{"compound": "B_Ni defect 0.1 Å beneath the Ni/Si-terminated (010) surface of NiSi", "system": "axes chosen so that b < a < c", "method": "r2SCAN+rVV10 on rescaled rev-vdW-DF2 geometries", "remark": "the same calculation in rev-vdW-DF2 missed its lab check on pure metals", "substitutional formation energy E_f (μ_B from gaseous BH3 minus 3/2 H2, μ_Ni from ferromagnetic solid Ni) [eV]": 0.57, "segregation energy relative to the equivalent site 5.0 Å below the surface (negative if this site is favored) [eV]": -1.43}